DFT results

ordered MgGe0.5Si0.5N2 in I-4 | HSE06+BSE | n at 589 nm including e–h interaction 2.263